DFT results

r²SCAN+rVV10 predicts that the reaction MoF6 → MoF5* + F* at a full inhibitor layer of ethanol (bound by EtOH + OH* → C2H5O* + H2O; 5.4 per nm²) on non-crystalline Al2O3 with 7.2 surface OH groups per square nanometer (supercell area of 1.11 nm²) (remark: not checked against measurements; one patch of a glass that a learned potential made; the slab has a lower form) has a shift of the transition-state energy by the inhibitor, inhibited less uninhibited surface, each at its best site of 1.17 eV.